First-principles data

| Formula | Symmetry | System | Functional | Remark | Result |
|---|---|---|---|---|---|
| bare monoclinic ZrO2(-111) | - | Al atom (bonded to 3 Cl, and to O of the surface) of intact adsorbed AlCl3, coverage 0.75 per nm² | r2SCAN on r2SCAN+rVV10 geometries | at best metastable, as a reacted form is lower | initial-state Bader charge of Al (no core hole) 2.41 e; Bader charge on Al in the core-hole state, including the charge of the hole 2.65 e; screening electrons gained by the adsorbate with the core hole (Bader count, which overstates charge transfer) 0.23 |
| hexagonal La2O3 | - | silicon substituting for lanthanum complexed with aluminum substituting for lanthanum, charge -1, atom: Al with 4 O at 1.76 to 1.81 Å, part of the defect | DFT-r2SCAN | - | ground-state partial charge on aluminum from Bader analysis 2.45 e |
| bare monoclinic-phase HfO2 (001) substrate | - | Al atom (bonded to 3 C, and to O of the surface) of intact adsorbed AlMe3, adsorbed at a surface density of 0.95 × 10¹⁴ per cm² | r2SCAN on r2SCAN+rVV10 geometries | the surface is metastable, as it has a lower form; at best metastable, as a reacted form is lower | initial-state Bader charge of Al (no core hole) 2.33 e; Bader charge on Al in the core-hole state, including the charge of the hole 2.47 e; screening electrons gained by the adsorbate with the core hole (Bader count, which overstates charge transfer) 0.22 |
| rhombohedral AlLaO3 | #167 | hydrogen interstitial complexed with strontium substituting for lanthanum, charge 0, atom: Al with 6 O at 1.81 to 2.06 Å, 2.0 Å from the defect | DFT-r2SCAN | - | ground-state partial charge on aluminum from Bader analysis 2.51 e; change in Al Bader charge relative to the perfect crystal -0.01 e |
| AlN(0001) with 75% F coverage relative to the top-layer Al sites | - | surface Al atom (bonded to 3 N, and to S of the adsorbate; 1.7 Å below the adsorbate-free surface's top heavy atom) beside intact adsorbed H2S, adsorbed at a surface density of 1.00 × 10¹⁴ per cm² | r2SCAN on r2SCAN+rVV10 geometries | the slab has an unscreened polarization field; a bond of the surface opens | initial-state Bader charge of Al (no core hole) 2.37 e; Bader charge on Al in the core-hole state, including the charge of the hole 2.52 e |
| pristine (0001) facet of α-phase Al2O3 | - | surface Al atom (bonded to 3 O, and to C of the adsorbate; 0.3 Å above the adsorbate-free surface's top heavy atom) beside the adsorbed product of the step CCTBA → CO* + C11H10Co2O5* (CCTBA dissociates at its Co-C bond), adsorbed at a surface density of 0.73 × 10¹⁴ per cm² | r2SCAN on r2SCAN+rVV10 geometries | the product may have lower forms | initial-state Bader charge of Al (no core hole) 2.46 e; Bader charge on Al in the core-hole state, including the charge of the hole 2.93 e |
| ordered Hf0.5Zr0.5O2 | #7 | fluorine substituting for oxygen complexed with aluminum substituting for hafnium, polar orthorhombic phase, Hf and Zr in alternate (001) planes, charge -2, on the O site with 2 Hf at 2.04 to 2.13 Å and 1 Zr at 2.17 Å, atom: Al with 5 O at 1.89 to 2.00 Å and 1 F at 1.92 Å, part of the defect | DFT-r2SCAN | - | ground-state partial charge on aluminum from Bader analysis 2.53 e |
| amorphous InGaZnO4 surface with OH at an areal density of 6.9 nm⁻² | - | Al atom (in C3H7AlO; bonded to O, and to 3 O of the surface) of the adsorbed product of the step O-H* + O-AlMe(OiPr)* → (O)2Al(OiPr)* + CH4 (earlier: AlMe2(OiPr) monomer binds at O-H and loses Me as CH4), adsorbed at a surface density of 0.86 × 10¹⁴ per cm² | r2SCAN on r2SCAN+rVV10 geometries | one small patch, and a learned potential made the glass; the surface is metastable, as it has a lower form; the product may have lower forms | initial-state Bader charge of Al (no core hole) 2.47 e; Bader charge on Al in the core-hole state, including the charge of the hole 2.90 e; screening electrons gained by the adsorbate with the core hole (Bader count, which overstates charge transfer) 0.45 |
| zinc-blende ZnSe | F-43m | Al on Zn's site next to N on Se's site, charge 0, atom: Al with 1 N at 1.85 Å and 3 Se at 2.48 Å, part of the defect | DFT-r2SCAN | - | ground-state partial charge on aluminum from Bader analysis 2.23 e |
| clean (111) surface of copper | - | Al atom (bonded to 3 H and N, and to 3 Cu of the surface) of intact adsorbed AlH3(NEtMe2), adsorbed at a surface density of 1.14 × 10¹⁴ per cm² | r2SCAN on r2SCAN+rVV10 geometries | at best metastable, as a reacted form is lower | initial-state Bader charge of Al (no core hole) 2.18 e; Bader charge on Al in the core-hole state, including the charge of the hole 1.62 e; screening electrons gained by the adsorbate with the core hole (Bader count, which overstates charge transfer) 1.08 |